{"compound": "post-perovskite MgGeO3", "space_group": "Cmcm", "system": "+2% biaxial strain in the (100) plane, other dimensions held", "experimental value": "unstrained MgGeO3 (phase not stated): refractive index 1.755 (at 589 nm, middle principal value)", "method": "HSE06", "onset of strong absorption (10 per μm) [eV]": 5.753, "reflectance at 589 nm [%]": 9.044, "refractive index at 589 nm": 1.860, "extinction coefficient at 589 nm": 0.000, "refractive index at 193 nm": 2.071, "extinction coefficient at 193 nm": 0.224}